Relaxed structures from a DFT study of Ti(CH3)2 adsorbed on Si/Ti-terminated Ti5Si3(0001)

They can include metastable forms and reference structures, such as a clean host or a free molecule. Learned potentials proposed many of the starting structures, and made any amorphous part.

A slab (C2H6Si36Ti55, net moment 2.1 μB), relaxed in rev-vdW-DF2 with the first 48 atoms held:
99
Lattice="12.894 0 0 -6.447 11.1665 0 0 0 25" pbc="T T F"
Si 6.447 0.807 6
Si 2.525 1.458 6
Si 10.369 1.458 6
Ti 0 1.858 6
Ti 4.838 2.793 6
Ti 8.056 2.793 6
Si 0 4.529 6
Si 3.922 5.18 6
Si 8.972 5.18 6
Ti 6.447 5.58 6
Ti -1.609 6.515 6
Ti 1.609 6.515 6
Si 6.447 8.251 6
Si -2.525 8.902 6
Si 2.525 8.902 6
Ti 0 9.303 6
Ti -4.838 10.237 6
Ti 4.838 10.237 6
Ti 4.298 0 7.276
Ti 8.596 0 7.276
Ti -2.149 3.722 7.276
Ti 2.149 3.722 7.276
Ti -4.298 7.444 7.276
Ti 4.298 7.444 7.276
Ti 1.609 0.929 8.552
Ti 11.285 0.929 8.552
Ti 6.447 1.864 8.552
Si 3.922 2.264 8.552
Si 8.972 2.264 8.552
Si 0 2.915 8.552
Ti 4.838 4.651 8.552
Ti 8.056 4.651 8.552
Ti 0 5.586 8.552
Si -2.525 5.987 8.552
Si 2.525 5.987 8.552
Si 6.447 6.637 8.552
Ti -1.609 8.373 8.552
Ti 1.609 8.373 8.552
Ti 6.447 9.308 8.552
Si -3.922 9.709 8.552
Si 3.922 9.709 8.552
Si 0 10.36 8.552
Ti 4.298 0 9.829
Ti 8.596 0 9.829
Ti -2.149 3.722 9.829
Ti 2.149 3.722 9.829
Ti -4.298 7.444 9.829
Ti 4.298 7.444 9.829
Si 6.454 0.774 11.079
Si 2.565 1.464 11.15
Si 10.344 1.475 11.095
Ti 0.006 1.831 11.092
Ti 4.887 2.817 11.051
Ti 8.041 2.808 11.069
Si -0.015 4.5 11.076
Si 3.916 5.207 11.126
Si 9.006 5.201 11.095
Ti 6.463 5.553 11.075
Ti -1.584 6.535 11.077
Ti 1.579 6.53 11.088
Si 6.438 8.214 11.098
Si -2.559 8.918 11.091
Si 2.546 8.919 11.093
Ti -0.006 9.273 11.088
Ti -4.875 10.247 11.082
Ti 4.854 10.248 11.072
Ti 2.157 3.741 12.401
Ti 8.589 0.002 12.54
Ti -2.147 3.733 12.534
Ti 4.273 7.446 12.545
Ti 8.582 7.455 12.541
Ti -2.124 11.132 12.524
Ti 11.331 0.909 13.446
Ti 6.489 1.898 13.43
Si 3.973 2.274 13.529
Ti 8.042 4.641 13.455
Ti -0.024 5.586 13.46
Ti -1.626 8.393 13.476
Ti 1.603 8.388 13.468
Ti 6.441 9.33 13.46
Ti 1.678 1.008 13.689
Si 8.972 2.278 13.661
Si 0.005 2.94 13.662
Ti 4.749 4.678 13.671
Si -2.515 6.012 13.663
Si 2.442 6.008 13.662
Si 6.434 6.608 13.654
Si -3.955 9.742 13.673
Si 3.946 9.733 13.674
Si 0.006 10.334 13.698
Ti 2.354 3.588 14.986
H 4.991 5.183 15.842
H 1.464 0.632 15.879
C 4.023 4.635 15.941
C 1.887 1.663 15.959
H 2.844 1.535 16.5
H 3.366 5.359 16.468
H 1.162 2.189 16.616
H 4.242 3.784 16.617

A slab (C2H6Si36Ti55, net moment 1.8 μB), relaxed in rev-vdW-DF2 with the first 48 atoms held:
99
Lattice="12.894 0 0 -6.447 11.1665 0 0 0 25" pbc="T T F"
Si 6.447 0.807 6
Si 2.525 1.458 6
Si 10.369 1.458 6
Ti 0 1.858 6
Ti 4.838 2.793 6
Ti 8.056 2.793 6
Si 0 4.529 6
Si 3.922 5.18 6
Si 8.972 5.18 6
Ti 6.447 5.58 6
Ti -1.609 6.515 6
Ti 1.609 6.515 6
Si 6.447 8.251 6
Si -2.525 8.902 6
Si 2.525 8.902 6
Ti 0 9.303 6
Ti -4.838 10.237 6
Ti 4.838 10.237 6
Ti 4.298 0 7.276
Ti 8.596 0 7.276
Ti -2.149 3.722 7.276
Ti 2.149 3.722 7.276
Ti -4.298 7.444 7.276
Ti 4.298 7.444 7.276
Ti 1.609 0.929 8.552
Ti 11.285 0.929 8.552
Ti 6.447 1.864 8.552
Si 3.922 2.264 8.552
Si 8.972 2.264 8.552
Si 0 2.915 8.552
Ti 4.838 4.651 8.552
Ti 8.056 4.651 8.552
Ti 0 5.586 8.552
Si -2.525 5.987 8.552
Si 2.525 5.987 8.552
Si 6.447 6.637 8.552
Ti -1.609 8.373 8.552
Ti 1.609 8.373 8.552
Ti 6.447 9.308 8.552
Si -3.922 9.709 8.552
Si 3.922 9.709 8.552
Si 0 10.36 8.552
Ti 4.298 0 9.829
Ti 8.596 0 9.829
Ti -2.149 3.722 9.829
Ti 2.149 3.722 9.829
Ti -4.298 7.444 9.829
Ti 4.298 7.444 9.829
Si 6.468 0.784 11.072
Si 2.529 1.486 11.132
Si 10.33 1.474 11.097
Ti -0.018 1.827 11.075
Ti 4.865 2.812 11.078
Ti 8.035 2.818 11.076
Si 0.007 4.49 11.096
Si 3.897 5.2 11.095
Si 9.008 5.199 11.096
Ti 6.452 5.548 11.084
Ti -1.574 6.524 11.084
Ti 1.586 6.529 11.082
Si 6.444 8.216 11.088
Si -2.569 8.903 11.098
Si 2.547 8.92 11.08
Ti -0.012 9.285 11.144
Ti 4.852 10.248 11.076
Ti -4.878 10.256 11.079
Ti 4.298 0.013 12.384
Ti -2.136 3.727 12.543
Ti 2.164 3.736 12.541
Ti 8.591 7.424 12.533
Ti 4.296 7.453 12.541
Ti 2.138 11.16 12.557
Ti 6.467 1.874 13.444
Ti 1.609 8.355 13.421
Ti 6.427 9.359 13.433
Ti 11.306 0.918 13.451
Ti 4.851 4.674 13.468
Ti 8.07 4.665 13.475
Ti 0.005 5.591 13.466
Ti -1.647 8.404 13.518
Si -3.926 9.702 13.619
Ti 1.72 0.951 13.689
Si 3.99 2.302 13.655
Si 8.96 2.281 13.664
Si 0.018 2.882 13.659
Si -2.495 6.011 13.676
Si 2.503 6.009 13.682
Si 6.448 6.622 13.678
Si 3.938 9.726 13.687
Si -0.047 10.428 13.714
Ti -2.291 11.155 14.918
H -0.969 8.378 15.533
C -0.68 9.477 15.518
H 1.423 1.341 15.887
C 2.426 0.858 15.965
H 0.313 9.469 16
H -1.297 9.979 16.328
H 3.036 1.603 16.517
H -4.183 11.136 16.608
